First-principles data

| Compound | Space group | Case | Functional | Result | expt. |
|---|---|---|---|---|---|
| tetragonal Au3Ag5Si2 | P4/mmm | - | r2SCAN | V/N 17 Å³/atom | - |
| V2O5 | P21/m | no spin | r²SCAN+rVV10 | formation enthalpy -2.5 eV atom⁻¹ | V2O5 (orthorhombic, Pmmn): formation enthalpy -1551 kJ/mol, or -2.296 eV/atom (298 K) |
| FeF4 | P21/c | - | r²SCAN+U | V/N 13 Å³/atom | - |
| orthorhombic Al2La | Imma | - | r2SCAN | K_0 64 GPa | Al2La (Fd-3m): bulk modulus 69 GPa |
| tetragonal Ti2GeO6 | P4_2/mnm | - | HSE06 | formation enthalpy -2.7 eV atom⁻¹ | - |
| tetragonal SnSc2 | I4/mmm | - | r2SCAN | mass per unit volume 4.81 g cm⁻³; E_hull (compound itself excluded from the hull) 37 meV per atom; E_coh 4.41 eV atom⁻¹; N(E_F) 0.85 per eV per atom | - |
| orthorhombic TiSc2SrS6 | P2_12_12_1 | - | r2SCAN | formation enthalpy -2.0 eV atom⁻¹ | - |
| monoclinic CuAg3F6 | P2_1/c | - | HSE06 | formation enthalpy -1.3 eV atom⁻¹ | - |
| triclinic Sn5Si | P-1 | - | r2SCAN | formation enthalpy 0.1 eV atom⁻¹ | - |
| Cd3Ti5N4 | P63/mmc | - | r2SCAN | mass per unit volume 6.82 g cm⁻³; E_hull (compound itself excluded from the hull) 20 meV per atom; E_coh 5.16 eV atom⁻¹; N(E_F) 0.51 per eV per atom | - |
| Ta21Os8C18 | P-1 | no spin | r2SCAN | V/N 12 Å³/atom | - |
| L10 PtFe | P4/mmm | double counting: fixed, bands: r2scan, kelvin: 600 | r²SCAN+DMFT at 600 K with a fixed double counting, paramagnetic | paramagnetic DMFT band gap 0.0 eV; largest persistent on-site moment along one axis in the paramagnetic DMFT solution 2.51 μ_B; largest unscreened (instantaneous) local moment along one axis within DMFT 2.77 μ_B | - |
| Mg2NiRh5Si2 | P4/mbm | - | PBEsol | formation enthalpy -0.5 eV atom⁻¹ | - |
| cubic RuO4 | I-43m | - | r2SCAN | formation enthalpy -0.7 eV atom⁻¹ | RuO4 (phase not stated): formation enthalpy -239.3 kJ/mol |
| cubic InScCs2F6 | Fm-3m | - | HSE06 | calculated min. direct gap 5.30 eV | - |
| triclinic WGa2CaTe6 | P1 | - | r2SCAN | formation enthalpy -0.6 eV atom⁻¹ | - |